Calculated properties

formula  symmetry  method  VB1–VB2 splitting [eV]
Ruddlesden-Popper Ba2PbO4  I4/mmm  r2SCAN meta-GGA  0.00
C10H16  P-421c  r²SCAN+rVV10  0.00